Computed values

formula & symmetry & case & method & remark & result \\
\hline
Sc$_{2}$O$_{2}$S & P6$_{3}$/mmc & +1.5% strain along the [1$\bar{1}$00] axis, no transverse cell relaxation & PBEsol & without LO-TO splitting & top zone-centre optical mode 605 cm^-1 \\
GaB$_{3}$N$_{2}$P$_{2}$ & P3m1 & - & PBE & - & DOS near E$_{F}$ (about ±0.2 eV) 0.181 states/eV per atom \\